DFT results

| Formula | Symmetry | System | Theory | Remark | Theoretical electronic band gap [eV] | measured |
|---|---|---|---|---|---|---|
| BFe2Ni | I-4 | +1% uniaxial strain along [001] | r2SCAN meta-GGA | - | 0.00 | - |
| Ge2LaTa2 | I4/mmm | - | HSE06 hybrid DFT | - | 0.00 | - |
| cinnabar CdTe | P3121 | +3% shear strain between [11-20] and [1-100] | HSE06 hybrid DFT | - | 1.02 | unstrained CdTe (cubic, F-43m): band gap = 1.44 eV (direct) |
| Al6S2Se3 | R-3m | - | BEEF-vdW | - | 0.00 | - |
| Au2BiK4P | Amm2 | +1% uniaxial strain along [100] | DFT-LDA | - | 0.87 | - |
| Cd2Hg2MgTe5 | I-4m2 | +1% uniaxial strain along [001] | DFT-LDA | doubtful: the gap is so narrow that the bands may be crossed or inverted | 0.08 | - |
| CdPt2W | P4/mmm | - | HSE06 hybrid DFT | - | 0.00 | - |
| Mg2O4Pt | Cmmm | - | HSE06 hybrid DFT | - | 3.67 | - |
| HI2Nd | R3m | on the lattice of LaHI2 | HSE06+D3(BJ) | - | 2.65 | - |
| Sc2GeO5 | C2/c | - | DD-r2SCANH | - | 7.54 | - |
| GaMn2NRu | P4/mmm | - | DFT-LDA | - | 0.00 | - |
| ZnGa2SnO6 | P-6m2 | - | r2SCAN+rVV10 | - | 0.00 | - |
| Nb2MnFeIr2Al2 | P-4m2 | -0.75% biaxial strain in the (001) plane | PBEsol+SOC | - | 0.00 | - |
| Mo2SeTe7W2 | P3m1 | - | GW (G₀W₀@r2SCAN) | - | 0.84 | - |
| In3Pd2 | P-3m1 | -1% biaxial strain in the (10-10) plane | r2SCAN meta-GGA | - | 0.00 | - |
| MoNb | Cmmm | - | M11-L | - | 0.00 | - |